bare Pt(111) versus amorphous SiO2 with 4.1 OH per nm², initial uptake of tetraisopropoxohafnium with no inhibitor, precursor at 10 Pa / transition-state theory on rev-vdW-DF2//r2SCAN+rVV10 (no better than guessing on published processes) (remark: this method missed its lab check on sticking probabilities; first steps on ideal surfaces, not a film's selectivity; one patch of a glass that a learned potential made; the slab has a lower form; this approach missed its lab check on selectivity; uptake on Pt(111) may be too high) / orders of magnitude by which uptake on Pt(111) is faster than on SiO2 at 150 °C: 0.0 / orders of magnitude by which uptake on Pt(111) is faster than on SiO2 at 250 °C: 0.0 / orders of magnitude by which uptake on Pt(111) is faster than on SiO2 at 350 °C: 0.2